Task: estimate the r2SCAN+rVV10//rev-vdW-DF2 result for SiHN(CH3)2 adsorbed on the (131) surface of C54-phase TiSi2 with mixed Si/Ti termination (lattice parameters a < b < c) (remark: the same calculation in rev-vdW-DF2 missed its lab check).
Answer: formation energy (gas-phase reference states: CH4, NH3, SiH4, H2) -0.34 eV

Task: estimate the DD-PBE0 result for N_O in a-InGaZnO4 (cooling rate 270 K/ps) (at an O site originally bonded to Ga at 1.90 Å, Ga at 2.04 Å, In at 2.12 Å, In at 2.30 Å, Fermi level at the conduction band minimum, against ½N2 and ½O2) (remark: a learned potential made the glass; not checked against measurements, and a related check on crystals missed; a single hole may be bound too weakly; one site in one model).
Answer: energy required to form the defect in charge state 0 4.94 eV

Task: estimate the r2SCAN+rVV10//rev-vdW-DF2 result for CH3C(O)2CHC(CH2)O_ads on ruthenium (10-11) (remark: the same calculation in rev-vdW-DF2 missed its lab check).
Answer: formation energy E_f with respect to gaseous CH4, H2O and H2 3.78 eV

Q: What does RPBE//rev-vdW-DF2 give for CHCHCHCH(CH)O_ads on molybdenum (111) (remark: the same calculation in rev-vdW-DF2 missed its lab check)?
A: The formation energy E_f with respect to gaseous CH4, H2O and H2 is 5.93 eV.